Computed values

According to LAK with a full core hole on r2SCAN geometries, an O atom (neighbours Zn at 1.93 Å (which has 5 O), Zn at 1.99 Å (4 O), In at 2.09 Å (6 O), Zn at 2.33 Å (5 O)) in amorphous InGaZnO4 (defect-free, quenched sample 5, 1 eV broadening, energy scale calibrated to ZnO's measured peak) (remark: such values missed their lab check; a learned potential made the glass) has an oxygen K-edge XAS onset (0.25 Mb cross-section threshold) of 531.74 eV, an E_centroid (O K-edge XAS, 528–548 eV) of 538.38 eV, an O K-edge NEXAFS peak position (1st of 3) of 534.6 eV, an O K-edge absorption peak energy (2nd of 3 peaks) of 538.1 eV and a photon energy at the 3rd of 3 O K-edge absorption maxima of 541.6 eV.
According to ωB97X-D3(BJ), the gas-phase ligand exchange MoI4 + AlCl3 → MoClI3 + AlCl2I has a d(Mo–Cl) of the new bond in the first product of 2.22 Å, a MBO(Mo–Cl) for the new bond in the first product of 1.13 and a Hirshfeld atomic charge of molybdenum in product 1 of 0.41 e.
According to r2SCAN+rVV10 with HSE06 band edges, interstitial Cr in 2H-MoS2 in P63/mmc (with the pure elements as reservoirs) (remark: a lower state may be missing; not checked against measurements) has a defect formation energy E^f for a mid-gap Fermi level of 1.04 eV and a favoured charge state with the Fermi energy at the middle of the band gap of 1 e.
At the HSE06 level, Pb_Zr in monoclinic zirconium oxide in P21/c, no. 14 (in its lowest form at each charge) (remark: not checked against measurements) shows a minimum principal component of the elastic dipole tensor, charge state -2, Fermi level at the valence band maximum (positive for expansion) of 13.4 eV, an elastic dipole P_mid (intermediate eigenvalue, positive for outward expansion of the crystal), charge -2, EF = VBM of 21.1 eV and a maximum principal elastic dipole, charge -2, EF − E_VBM = 0 (positive for expansion) of 28.0 eV.
At the optB88-vdW//rev-vdW-DF2 level, the reaction CH3CH2OH* + F* → CH3CH2O* + HF* on Ir(111) precovered with 11.6 F per nm² (1.03 nm² cell) (remark: the same calculation in rev-vdW-DF2 missed its lab check on clean surfaces' barriers; only an estimate, as no saddle converged) shows an ETS − EIS, with the reactants adsorbed separately as the initial state of 0.39 eV and a transition-state destabilisation relative to the clean surface, both energies referenced to the gas (positive = less stable) of -1.07 eV.
According to r2SCAN, a Ga atom (bonded to 4 O; 3.79 Å from the defect) at an O vacancy holding one H (charge +1; as H on metal; the missing O was bonded to 1 In and 2 Ga; nearest metals Ga at 1.8 Å, In at 2.2 Å, Ga at 2.3 Å, Ga at 3.4 Å and Ga at 3.7 Å) in non-crystalline In-Ga oxide of metal composition In:Ga = 1:5 (remark: not checked against measurements; a learned potential made the glass; without the cell's charged background, about 0.2 eV higher per unit of positive charge; with the core hole its sign may differ) has an initial-state Ga 1s binding energy relative to the average for gallium in the defect-free film of 0.09 eV and a Ga 1s binding energy shift in the initial-state approximation, relative to the same atom without the defect of 0.01 eV.
According to rev-vdW-DF2 on r2SCAN+rVV10 geometries, the reaction Si-Si + HF → Si-F + H-Si of one molecule with one Si-Si bond in non-crystalline SiC hydrogenated to 42 at.% H (cell formula Si40C44H60) (at one 2.4 Å bond picked for a low transition state, with the attacked Si bonded to 3 C and 1 Si, and the leaving Si to 3 C and 1 Si at angles of 96°, 101° and 118° to the bond) (remark: not checked against measurements; the glass is a bond-switching model) has an energy of the pre-reaction complex relative to the gas-phase molecule and the bare glass of -0.37 eV.
According to PBEsol, a 4-atom Al cluster on bare MgO(100) (lowest form found, unreacted with the surface) (remark: the same calculation in r2SCAN+rVV10 missed its lab check) has an energy released per atom when isolated adatoms aggregate into the cluster (positive if exothermic) of 1.28 eV, an energy to remove one atom from the cluster as an isolated adatom of 2.37 eV, a formation energy per atom relative to the bulk metal of 1.12 eV, an energy released per atom on forming the adsorbed cluster from free gas-phase atoms (positive if exothermic) of 2.69 eV and an E_2 + E_2 − EN (adsorbed clusters, N the total number of atoms) of 2.36 eV.
According to r2SCAN molecular dynamics, a knocked-on oxygen atom in silicon(IV) oxide (SiO2) (α-quartz structure, bonded to 2 Si, 180-atom cell at 0 K, kicked about 3° off [000-1], 45° from pointing at a bonded neighbour, on a line that passes 1.2 Å from the Si atom 1.1 Å ahead, one trajectory after a recoil of 20.6 eV) has a distance between the recoiling atom and its original site 28.74 fs into the recoil of 2.85 Å, a distance between the recoiling atom and its original site 43.43 fs into the recoil of 3.42 Å, a distance between the recoiling atom and its original site 61.92 fs into the recoil of 3.49 Å, a distance between the recoiling atom and its original site 95.67 fs into the recoil of 3.34 Å, a distance between the recoiling atom and its original site 140.51 fs into the recoil of 3.33 Å and a distance between the recoiling atom and its original site 207.79 fs into the recoil of 3.28 Å.
According to transition-state theory on ωB97M-V//r2SCAN+rVV10, the reaction O-H* + Hf(MeCp)2Me2 → O-Hf(MeCp)2Me* + CH4 (Hf(MeCp)2Me2 = dimethylbis(methylcyclopentadienyl)hafnium) on amorphous Al2O3 film surface with an areal OH density of 7.2/nm² (2.22 nm² cell, gas at 10 Pa) (remark: r2SCAN+rVV10 missed its lab check on sticking probabilities; one patch of a glass that a learned potential made; the slab has a lower form) has a log10 kr (reverse reaction, kr in s⁻¹) at 250 °C of -9.9 and a log10 of the reaction probability per impingement at T = 250 °C of -0.7.
According to scalar-relativistic r2SCAN, the He–Xe pair (neutral atoms, isolated) (lowest electronic state found, positive if the Xe end is positive) has a permanent dipole moment (PDM) at R = 0.8 Å of 1.79 D, a permanent dipole moment (PDM) at R = 0.9 Å of 0.50 D, a permanent dipole moment (PDM) at R = 1 Å of -1.03 D, a permanent dipole moment (PDM) at R = 1.1 Å of -2.42 D, a permanent dipole moment (PDM) at R = 1.2 Å of -2.95 D and a permanent dipole moment (PDM) at R = 1.3 Å of -2.76 D.
According to optB88-vdW//rev-vdW-DF2, Hf(NH2)Cl4* on Hf/N-terminated HfN(100) (remark: the same calculation in rev-vdW-DF2 missed its lab check; the program warned about an electronic state) has a formation energy taking Hf(s), HCl(g), NH3(g) and H2(g) as the reference states of -11.81 eV.
At the PBEsol at r2SCAN's lattice level, C_Si–Hf_Si in beta-trisilicon tetranitride (charge -3, C1 symmetry, local vibrational mode: the 2nd highest of 2 found about its light atoms) (remark: the defect has a further local mode, which wasn't calculated; may lie within the host's longitudinal optical band) shows a ν_harm of 1137 cm^-1.
According to r2SCAN on r2SCAN+rVV10 geometries, the reaction Si-O + NH3 → Si-NH2 + H-O of one molecule with one Si-O bond in a-SiO2 (1 OH per 6 Si, Si36O75H6 supercell) (at one 1.63 Å bond picked for a low transition state, with the attacked Si bonded to 4 O, and the leaving O to 2 Si at an angle of 138° to the bond) (remark: the same calculation in r2SCAN+rVV10 missed its lab check on reaction energies; the glass is a bond-switching model) has a reaction energy ΔE referenced to the isolated molecule and the bare glass, negative if favorable of 0.21 eV.
At the CCSD(T)//ωB97X-D3(BJ) level, the gas-phase dissociative ionization e⁻ + TeH(NHMe) → Te(NHMe)⁺ + H + 2 e⁻ (remark: not checked against measurements; a ground state's spin is unsure) shows a thermodynamic threshold energy at 0 K of 10.25 eV.
At the CCSD(T)-corrected RPA+rSE//r2SCAN+rVV10 level, adsorbed HfCl4 on Si(110):H with every surface Si site bearing one H (coverage 0.80 per nm², intact) (remark: not checked against measurements) shows a ΔE_ads (negative means binding) of -0.39 eV.
At the ωB97M-V//ωB97X-D3(BJ) level, the gas-phase dissociation SnH2(NMe3) → SnH2 + NMe3 (remark: not checked against measurements) shows a bond dissociation energy D_0 of 1.02 eV.
According to r2SCAN-D4//ωB97X-D3(BJ), the MoH + F channel of gas-phase MoHF dissociation (remark: not checked against measurements) has a bond dissociation energy D_0 of 5.05 eV.
According to r2SCAN-D4/SMD//B3LYP-D4 with 12 explicit outer waters, the reaction of [Co(H2O)6]³⁺ with C3H3N2⁻ in water to give [Co(C3H4N2)(OH)(H2O)4]²⁺ and H2O (ligand, in any protonation state: pyrazole) (remark: the same calculation in ωB97M-V/SMD missed its lab check; the method's mean absolute error on like measurements is 1.9 log units) has a log stability constant (log₁₀ K) at 25 °C of 19.1.
At the RPBE + dilute-defect thermodynamics level, TiSi in Pnma (0.2 at.% excess Si) (remark: the same calculation in r2SCAN missed its lab check on diffusion in compounds) shows an effective diffusion activation energy, Si vacancy mechanism, c direction, 300 °C, including vacancy formation and migration of 6.35 eV, an effective diffusion activation energy, Ti vacancy mechanism, c direction, 300 °C, including vacancy formation and migration of 3.76 eV, an effective activation energy for divacancy-mediated diffusion along the c axis at 300 °C (formation + migration) of 5.32 eV and an effective activation energy of Si interstitial diffusion along the c axis at 300 °C (formation + migration) of 3.87 eV.
At the LAK ΔSCF on r2SCAN geometries level, a Ga atom (neighbours O at 1.82, 1.87 and 1.94 Å; H at 1.56 Å; nearest metal Zn at 3.02 Å; 1.56 Å from the defect) at an O vacancy holding two H (charge +2; as one H on metal and a hydroxyl; the missing O was bonded to 3 Ga; nearest metals Ga at 1.8 Å, Ga at 2.4 Å, Ga at 2.8 Å, Ga at 2.9 Å and Ga at 3.1 Å) in amorphous mixed oxide of indium, gallium and zinc in the atomic proportions 1:4:1 (remark: not checked against measurements; a learned potential made the glass; without the cell's charged background, about 0.2 eV higher per unit of positive charge) shows a Ga 2p chemical shift in binding energy, referenced to the average of all Ga sites in the defect-free film of 0.00 eV.
According to r2SCAN + Landauer transport, Sc at the Σ3 (111)[1-10] symmetric tilt grain boundary in bcc Mo (substituting for Mo, 5.82 solute atoms per nm²) (remark: this method missed its lab check on pure metals' clean boundaries; may not be converged) has a ΔRA relative to the clean boundary of 0.613 fΩ m², a resistance–area product (RA) of 1.40 fΩ m², a mean electron reflection probability of 62.9 % and an area-normalized Landauer conductance of 0.4494 ×10¹⁵ S/m².
According to scalar-relativistic r2SCAN, the Be–Fe pair (neutral atoms, isolated) (lowest electronic state found) has an energy of the highest occupied orbital at an internuclear distance of 0.8 Å of -3.59 eV, an energy of the highest occupied orbital at an internuclear distance of 0.9 Å of -4.12 eV, an energy of the highest occupied orbital at an internuclear distance of 1 Å of -4.25 eV, an energy of the highest occupied orbital at an internuclear distance of 1.1 Å of -4.03 eV, an energy of the highest occupied orbital at an internuclear distance of 1.2 Å of -4.23 eV and an energy of the highest occupied orbital at an internuclear distance of 1.3 Å of -4.20 eV.
According to r2SCAN + spin-orbit coupling + Boltzmann transport with a constant mean free path, Sr2Pb3 in P4/mbm (r2SCAN structure) (remark: not checked against measurements) has an orbital MR (B ⊥ I, Bλ = 100 T nm, three-axis average) of 1.7 %, an orbital MR (B ⊥ I, Bλ = 1000 T nm, three-axis average) of 37 %, an orbital Δρ/ρ (B ∥ I, three-axis average, Bℓ = 100 T nm) of 0.33 % and an orbital Δρ/ρ (B ∥ I, three-axis average, Bℓ = 1000 T nm) of 7.4 %.
At the transition-state theory on optB88-vdW//r2SCAN+rVV10 level, HfI4 adsorbed on a full inhibitor layer of butylphosphonic acid (bound by BuPO3H2 + OH* → PC4H10O3* + H2O; 3.3 per nm²) on amorphous HfO2 film surface with an areal OH density of 6.7/nm² (1.19 nm² cell, gas at 10 Pa) (remark: not checked against measurements; one patch of a glass that a learned potential made; with estimated vibrations) shows a log10(equilibrium coverage) of the molecularly adsorbed species at 250 °C, as a fraction of sites and with reactions neglected of -7.2.
According to transition-state theory on r2SCAN+rVV10, H2 adsorbed on a full inhibitor layer of 3-hexyne (bound by hexyne → C6H9* + ½ H2; 3.2 per nm²) on bare Ru(0001) (1.57 nm² cell) (remark: this method missed its lab check on layers' densities and losses) has a lg(A/s⁻¹) for desorption of the undissociated molecule, T = 250 °C of 11.7, a log10 k_des (k_des in s⁻¹) for desorption of the intact molecule at 150 °C of 12.1, a log10 k_des (k_des in s⁻¹) for desorption of the intact molecule at 250 °C of 12.0, a log10 k_des (k_des in s⁻¹) for desorption of the intact molecule at 350 °C of 11.9 and a log10 k_des (k_des in s⁻¹) for desorption of the intact molecule at 450 °C of 11.9.
At the HSE06 ΔSCF on r2SCAN geometries level, an O atom (neighbours Zn at 1.92 Å (which has 4 O), Zn at 1.94 Å (3 O), Zn at 2.05 Å (4 O), In at 2.14 Å (6 O); 2.52 Å from the defect) at an O vacancy (charge 0; the missing O was bonded to 2 In and 2 Zn; nearest metals Zn at 1.7 Å, In at 1.8 Å, In at 2.1 Å, Zn at 2.9 Å and Zn at 3.5 Å) in non-crystalline In-Zn oxide of metal composition In:Zn = 1:2 (remark: not checked against measurements; a learned potential made the glass; it may ionize in a larger cell) shows an O 1s chemical shift in binding energy, referenced to the average of all O sites in the defect-free film of 0.09 eV.
At the rev-vdW-DF2 level, the reaction Al(acac)Cl* → AlCl* + acac* on Al-terminated θ-CuAl2(001) (acac: acetylacetonate) (remark: DFT didn't follow the whole path) shows a transition-state Al–O bond length for the bond being broken of 1.86 Å, an imaginary frequency of the transition state (magnitude, rigid slab) of 30 cm^-1, a net adsorbate charge at the transition state from Bader analysis of -2.38 e and a ZPE correction to the forward barrier of -0.03 eV.
At the dielectric-dependent range-separated hybrid r2SCAN level, Y_ad on free-standing ML InSe (remark: a further charge may be stable) shows a preferred charge state when the Fermi level lies at the middle of the band gap of 1 e, a most positive stable charge state of 2 e and a lowest thermodynamically stable charge state of -1 e.
According to rev-vdW-DF2 on r2SCAN+rVV10 geometries, the reaction Ta-O + H2 → Ta-H + H-O of one molecule with one Ta-O bond in amorphous-phase Ta2O5 (at one 2.02 Å bond picked as typical, with the attacked Ta bonded to 6 O, and the leaving O to 2 Ta at an angle of 167° to the bond) (remark: not checked against measurements; a learned potential made the glass; the search is unsure in glasses with a metal) has an energy of the pre-reaction complex relative to the gas-phase molecule and the bare glass of 0.00 eV.
At the r2SCAN level, an O atom (bonded to 3 Ga; 2.97 Å from the defect) at an O vacancy holding one H (charge -1; as H on metal; the missing O was bonded to 3 Ga; nearest metals Ga at 1.6 Å, Ga at 1.6 Å, Ga at 2.1 Å, Ga at 3.3 Å and Ga at 3.4 Å) in Ga2O3 with an amorphous structure (remark: such values missed their lab check; a learned potential made the glass; metals trap two of the electrons, and in HSE06 such forms are almost never as stable as charge +1) shows a C_Q(¹⁷O) of 5.71 MHz and a ηQ of 0.65.
According to rev-vdW-DF2, the AlH(acetylacetonato) adsorbate on Al/Rh-terminated RhAl(110) (acac: acetylacetonate) has an Al–H bond length in the adsorbate of 1.94 Å.